First-principles data

We ran DFT-r2SCAN on Mn₂Ga₂Si in P3̄m1, #164 (-3% biaxial strain in the (0001) plane) and found that its net magnetization is 0.9 μ_B/atom.
We ran DFT-PBEsol on CoAgAl₆ in R3̄, #148 and found that its wavenumber of the lowest-lying optical phonon at the Brillouin zone centre (negative if imaginary) is -97.59 cm^-1.
When NbVI₆ in P3̄1m, #162 (+1.5% uniaxial strain along [11-20]) is calculated with r2SCAN+D3(BJ), the net magnetization is 0.2 μ_B/atom.
When Fe₁₄AlPb in Cmmm, #65 (on the lattice of Fe14AlGe) is calculated with DFT-r2SCAN, the net magnetization is 2.2 μ_B/atom.
When W₄CoAl₃ in Cm, #8 (on the lattice of Ti4CoAl3) is calculated with DFT-r2SCAN, the DOS within ~0.2 eV of E_F is 0.530 states/eV per atom, the spin polarization around the Fermi energy is 2.32 % and the largest local spin magnetic moment μ_spin is 1.687 μ_B.
When Ti2PBi in P63/mmc is calculated with DFT-PBEsol, the enthalpy of formation is -0.8 eV atom⁻¹.
When Hf₃VRh₄ in I4/mmm, #139 is calculated with PET-OMat-S (machine-learned potential), the wavenumber of the lowest-lying optical phonon at the Brillouin zone centre (negative if imaginary) is -76.98 cm^-1.
We ran DFT-r2SCAN on Cs₂CdSnTeSe₃ in Cmm2, #35 and found that its volume per atom is 36 Å3/atom.
When Pb2In2S3Po2 in P-3m1 is calculated with DFT (LDA), the DOS within ~0.2 eV of E_F is 0.122 states/eV per atom.
When Ti3Mo in Immm is calculated with DFT-r2SCAN, the DOS within ~0.2 eV of E_F is 1.198 states/eV per atom and the mean Fermi speed is 2.802 10⁵ m/s.
We ran AM05 on AgCu₂ in Cmcm, #63 and found that its enthalpy of formation is 0.1 eV atom⁻¹.
When Ga₄AlInN₆ in R3, #146 is calculated with DFT (LDA) (remark: doubtful: it includes the strain energy of another functional's geometry), the enthalpy of formation is -0.8 eV atom⁻¹.